Computed values

bare TiN(100) surface, surface Ti atom (bonded to 5 N, and to Cl of the adsorbate; level with the adsorbate-free surface's top heavy atom; one of 3 alike) beside intact adsorbed GaCl3, surface concentration Γ = 0.86 nm⁻² | RPBE ΔSCF on r2SCAN+rVV10 geometries (remark: its lab check passed, but had no case like this; partly dissociated, with a bond stretched by over 18%; its calibration, in a metal, may not carry over; at best metastable, as a reacted form is lower) | Ti 2p3/2 core-level binding energy relative to EF (calibrated against one experimental peak): 454.99 eV
amorphous In-Zn oxide (In:Zn = 1:2), O atom (bonded to 1 In and 3 Zn; 3.82 Å from the defect) at an O vacancy (charge +2; the missing O was bonded to 2 In and 2 Zn; nearest metals Zn at 2.2 Å, Zn at 2.7 Å, In at 2.8 Å, In at 3.0 Å and Zn at 3.1 Å) | r2SCAN (remark: such values missed their lab check; a learned potential made the glass) | C_Q (e²qQ/h) of ¹⁷O: -1.30 MHz | ηQ: 0.17
Ta2O5 (amorphous, 4.7 surface OH per nm²), C atom (in C9H17N2Zr; bonded to H, 2 C and Zr; one of 5 alike) of the adsorbed product of the step O-H* + ZrCp(NMe2)3 → O-Zr(C5H5)(NMe2)2* + HNMe2, surface concentration Γ = 0.79 nm⁻² | r2SCAN ΔSCF on r2SCAN+rVV10 geometries (remark: its lab check passed, but had no case like this; one small patch, and a learned potential made the glass; the surface is metastable, as it has a lower form; the product may have lower forms) | BE(C 1s) relative to E_vac of the surface prior to adsorption (single-line experimental calibration): 289.57 eV
Al8SbAs7 (F-43m), C_Sb, alloy with an ordered atomic arrangement | r2SCAN with HSE06 band edges + a hydrogenic model with r2SCAN's band mass (remark: this method missed its lab check) | trap level Et − Ev (0/-): 0.08 eV | trap depth Ec − Et (0/-): 1.57 eV
ScF3(100) at its fivefold site, reaction Sc* + PEt3(g) → Sc(PEt3)* at a top Sc atom (originally bonded to 5 F), 1.62 nm² surface cell | ωB97M-V//r2SCAN+rVV10 (remark: not checked against measurements; includes a rearrangement of the surface) | reaction energy for uptake of the ligand: -1.82 eV
Ru2Al3 (I4/mmm), aluminum vacancy (V_Al) diffusion, diffusion of a constituent element | r2SCAN | ground-state relaxation volume: -6.4 Å³ | defect relaxation volume in the saddle-point configuration: -6.1 Å³
OH/H-terminated Si0.5Ge0.5(100) (OH on Si and H on Ge of each dimer, alternating sides along the row), C atom (in C11H24N3Zr; bonded to 3 H and N; one of 6 alike) of reacted ZrCp(NMe2)3 (turned into C11H24N3Zr (with H from the slab, on O)), surface concentration Γ = 0.82 nm⁻² | HSE06 ΔSCF on r2SCAN+rVV10 geometries (remark: not checked against measurements; one random arrangement of the alloy; other products may be lower) | C 1s core-level shift relative to C bonded to 3 H and N in gas-phase ZrCp(NMe2)3: -0.65 eV
β-gallium sesquioxide (C2/m), S_O-Zn_Ga complex, charge 0, spin 1/2, on the Ga site with 4 O at a mean 1.84 Å and the O site with 3 Ga at a mean 1.91 Å, about Cs symmetry, nucleus: O with 2 Ga at 1.81 to 1.87 Å and 1 Zn at 1.87 Å, 3.02 Å from the atom with the most spin, mean of 2 alike | HSE06 (remark: this charge is never the stable one) | isotropic hyperfine interaction with the oxygen-17 nucleus: -8.79 MHz | anisotropic ¹⁷O hyperfine coupling constant b (A∥ = a + 2b): -6.50 MHz | ¹⁷O nuclear quadrupole coupling e²Qq/h: 5.93 MHz | quadrupolar asymmetry parameter ηQ: 0.47 | spin density integrated over the atom's Voronoi cell: 0.036 electrons | s-projected spin magnetization within the atom's PAW sphere: 0.001 electrons